{"compound": "C1 Ti2 Zr1", "space_group": "C2/m", "method": "optB88-vdW", "remark": "doubtful: it includes the strain energy of another functional's geometry", "formation enthalpy [eV/atom]": -0.51}
{"compound": "La5LuIn2N2", "space_group": "I4/mmm", "method": "SCAN+rVV10", "formation enthalpy [eV/atom]": -1.11}
{"compound": "Ba1 Ge2 Ir2 La1", "space_group": "P4mm", "method": "LDA", "remark": "doubtful: it includes the strain energy of another functional's geometry", "formation enthalpy [eV/atom]": -0.65}
{"compound": "Cs2 Cu1 F6 Pb1", "space_group": "Fm-3m", "method": "TM", "formation enthalpy [eV/atom]": -2.39}